With PBE0-D3(BJ), we obtain for gaseous IrI4 a shortest Ir-I distance, centre to ligand of 2.498 Å, a maximum Ir-I distance between the central atom and its ligands of 2.526 Å, an IAO atomic charge at the Ir centre of 0.45 e and a q_Bader(Ir), central atom of 0.23 e.